{"compound": "RuFe3Si4", "space_group": "R3", "system": "-0.5% biaxial strain parallel to (0001)", "method": "GGA-PBE", "strain energy per atom [meV/atom]": 0.852, "average in-plane stress (tensile positive) [GPa]": -2.234}
{"compound": "Li2BaTa2O7", "space_group": "I4/mmm", "system": "ε_[110] = -0.75%, uniaxial", "method": "r²SCAN", "strain energy per atom [meV/atom]": 0.609, "uniaxial tensile stress (negative in compression) [GPa]": -2.019}
{"compound": "KLaHf2O6", "space_group": "I-42m", "system": "ε_[001] = -1.5%, uniaxial", "method": "GGA-PBEsol", "strain energy per atom [meV/atom]": 2.991, "uniaxial tensile stress (negative in compression) [GPa]": -4.845}
{"compound": "ordered W0.5Mo0.5N", "space_group": "Pmc21", "system": "-2.4% biaxial strain parallel to (010)", "method": "PET-MAD-S 1.6 (machine-learned potential)", "strain energy per atom [meV/atom]": 20.49, "average in-plane stress (tensile positive) [GPa]": -14.06}